DFT results

* an isolated pair of neutral Rh and Cs atoms, lowest electronic state found, head-on collision, by centre-of-mass energy: scalar-relativistic r2SCAN (remark: not checked against measurements) distance of closest approach (at 1 eV) 1.909 Å, distance of closest approach (at 3 eV) 1.828 Å, distance of closest approach (at 10 eV) 1.667 Å, distance of closest approach (at 30 eV) 1.467 Å, distance of closest approach (at 100 eV) 1.215 Å, distance of closest approach (at 300 eV) 0.980 Å
* Ta (Im3̄m, no. 229), uniaxial tension along [100] superimposed on a constant hydrostatic tensile stress of 2 GPa, other stress components relaxed, stress and strain relative to the hydrostatic state: RPBE (remark: not checked against measurements) ideal tensile strength (first peak of the true stress) 11.9 GPa, engineering tensile strain at the peak stress 16.6 %
* first intermediate in the aqueous cleavage of the Si-N bond of SiF3-NHSiH3 (a cluster model of silicon nitride) by HF with H3O⁺, 3 further explicit waters, etchant at 1 mol/L, its parts already together, associative path; at this point: adduct: B3LYP-D4/C-PCM Si-N distance (bond to the leaving group) 1.745 Å
* pair of bare Mo(110) and, as its reference, amorphous SiO₂ with 4.1 OH/nm², initial uptake of tetrakis(dimethylamido)molybdenum after the inhibitor acetylacetone (enol) (100 Pa; a full layer wherever it stays), P_prec = 10 Pa: transition-state theory on rev-vdW-DF2//r2SCAN+rVV10 (no better than guessing on published processes) (remark: this method missed its lab check on sticking probabilities; first steps on ideal surfaces, not a film's selectivity; one patch of a glass that a learned potential made; the slab has a lower form; this approach missed its lab check on selectivity; uptake on Mo(110) may be too high; uptake on SiO2 may be too high) log10 of the uptake rate on Mo(110) over that on SiO2 (150 °C) -28.5, log10 of the uptake rate on Mo(110) over that on SiO2 (250 °C) -24.8, log10 of the uptake rate on Mo(110) over that on SiO2 (350 °C) -22.3
* TaSi₂ (P6₂22, no. 180), vacancy-mediated migration of nickel, Si-site substitutional–vacancy pair, vacancy also on the Si site: DFT (r2SCAN) (remark: this method missed its lab check) activation energy of diffusion at a fixed vacancy concentration 1.16 eV
* two-atom system of uncharged He and Au in free space, most stable electronic state found, E = 0 for the dissociated atoms: scalar-relativistic r2SCAN (remark: not checked against measurements) interaction energy (0.8 Å apart) 51.80 eV, interaction energy (0.9 Å apart) 31.65 eV, interaction energy (1 Å apart) 19.49 eV, interaction energy (1.1 Å apart) 12.06 eV, interaction energy (1.2 Å apart) 7.529 eV, interaction energy (1.3 Å apart) 4.772 eV
* amorphous mixed oxide of indium, gallium and zinc in the atomic proportions 1:1:4, O atom (bonded to 1 Ga and 3 Zn at 1.86 to 2.36 Å), sample 4, generated by quenching, no defect introduced: DFT (r2SCAN) (remark: such values missed their lab check; a learned potential made the glass) quadrupole coupling C_Q of ¹⁷O 2.62 MHz, field-gradient asymmetry η 0.81
* the gas-phase dissociative electron attachment e⁻ + GeH3(SMe) → GeH3⁻ + SMe: PBE0-D3(BJ)//ωB97X-D3(BJ) (remark: not checked against measurements) thermochemical threshold energy at 0 K 1.52 eV
* amorphous Si2N2O with 1.7 NH2, 3.4 OH and 3.4 NH per nm², reaction O-H* + B2H6 → O-BH2* + BH3* + H2 (with further changes of bonds), 1.18 nm² cell, gas at 10 Pa: transition-state theory on ωB97M-V//r2SCAN+rVV10 (remark: r2SCAN+rVV10 missed its lab check on sticking probabilities; a lower path may exist; its edge-sharing tetrahedra may be unusually reactive; one patch of a glass that a learned potential made; other bonds change too; the slab has a lower form) Arrhenius activation energy of the reaction from the adsorbed state (250 °C) 0.90 eV, log10 of the rate constant of the reaction from the adsorbed state in s⁻¹ (250 °C) 2.8, log10 of the reverse rate constant in s⁻¹ (250 °C) 3.6, log10 of the reaction probability per collision (250 °C) -9.1
* GaN, defect pair of an oxygen substitutional on nitrogen and a fluorine interstitial defect (O_N–Fᵢ), charge 0, atom: F with 5 Ga at 1.89 to 2.42 Å, 1 O at 2.22 Å and 4 N at 2.38 to 2.45 Å, part of the defect: r2SCAN ΔSCF (remark: such values missed their lab check, which had only other elements) core-level F 1s binding-energy shift (relative to F on N's site at charge +2) -2.86 eV, initial-state part of the F 1s shift (relative to F on N's site at charge +2) -3.31 eV, final-state (screening) part of the F 1s shift (relative to F on N's site at charge +2) 0.45 eV
* P21/c HfO₂ doped with 75% Zr on cation sites, the dopants filling adjacent cation planes in turn perpendicular to the b axis of the polar phase, relaxed lattice, Zr₂₄Hf₈O₆₄ simulation cell: DFT (LDA) theoretical band gap (counting any defect levels) 3.66 eV
* perovskite SrTiO₃:Sn (3 Sn_Ti per 8 f.u.), single stress-free SQS cell, P1, axes a_pc ≤ b_pc ≤ c_pc: DFT (LDA) (remark: the same calculation in PBEsol on the r2SCAN+rVV10 structure missed its lab check) optical permittivity along a 5.36, optical permittivity along b 5.36, optical permittivity along c 5.25
* the reaction Mo(CH2CHCH2)Cp(CO)* → Mo(CH2CHCH2)(CO)* + (Cp)* on Mo(321): optB88-vdW//rev-vdW-DF2 (remark: the same calculation in rev-vdW-DF2 missed its lab check; the saddle is mainly another motion than the bond's breaking) activation barrier from the adsorbed reactant 0.18 eV
* gallium zinc oxide (amorphous, 5 Ga per 1 Zn), O atom (bonded to 2 Ga and 1 Zn; 2.76 Å from the defect) at interstitial H (charge +1; as a hydroxyl; nearest metals Ga at 2.4 Å, Zn at 2.4 Å, Ga at 2.6 Å, Ga at 3.1 Å and Ga at 3.2 Å): DFT (r2SCAN) (remark: such values missed their lab check; a learned potential made the glass; the sign means little, as η is near 1) quadrupole coupling C_Q of ¹⁷O 5.34 MHz, field-gradient asymmetry η 0.94
* amorphous mixed oxide of indium, gallium and zinc in the atomic proportions 2:1:1, Ga atom (bonded to 4 O; 2.76 Å from the defect) at an O vacancy (charge 0; the missing O was bonded to 2 Ga and 1 Zn; nearest metals Ga at 1.4 Å, Ga at 1.5 Å, Zn at 2.1 Å, Ga at 2.8 Å and Ga at 3.7 Å): HSE06 on r2SCAN geometries (remark: such values missed their lab check; a learned potential made the glass) quadrupole coupling C_Q of ⁷¹Ga 16.1 MHz
* α-cristobalite SiO₂(101) with 4.9 single Si-OH groups per nm², reaction Mg-O-H* + Hf(NMe2)4 → Mg-O-Hf(NMe2)3* + HNMe2 (next cycle's ligand exchange; following O-H* + MgCp2 → O-Mg(C5H5)* + CpH and then O-Mg(C5H5)* + H2O → O-Mg(OH)* + CpH; the grafted Mg is bonded to two O and one OH of the surface), 1.63 nm² simulation cell: ωB97M-V//r2SCAN+rVV10 (remark: r2SCAN+rVV10 missed its lab check on barriers; a barrierless path may exist; a lower path may exist; other bonds change too; the reference surface relaxed to a lower form) activation barrier (from the adsorbed state) 0.80 eV